YbS2 (space group Pa-3) by r²SCAN → ΔE$_{f}$ -1.54 eV atom⁻¹
NaBaTaTcO$_{6}$(210) surface (space group No. 216) by r²SCAN → surface energy σ 1.47 J/m2
HI$_{2}$O$_{5}$F (space group No. 1) by r2SCAN+rVV10 → ΔE$_{f}$ -0.59 eV atom⁻¹
LiScVO$_{4}$ (space group No. 63) by r²SCAN → G 57 GPa, tensile modulus 148 GPa